DFT results

At the DFT-PBEsol level, a 2D slab of Ge5SiP6 (biaxial strain ε∥ = +1.2%) shows a CBM depth below vacuum of 4.15 eV. According to WC, orthorhombic yttrium orthochromite (under biaxial strain of -1% in the (001) plane) (remark: not the ground state) has a net magnetic moment μ of 0.60 μB/atom.